First-principles data

IrRh3 (I4/mmm), (100) surface, 9.5 Å film by PET-MAD-S 1.6 (machine-learned potential) => surface energy 2.72 J/m²
trigonal RhKRb<sub>2</sub>Cl<sub>6</sub> (P-3m1) by DFT (PBEsol) => formation energy -1.52 eV per atom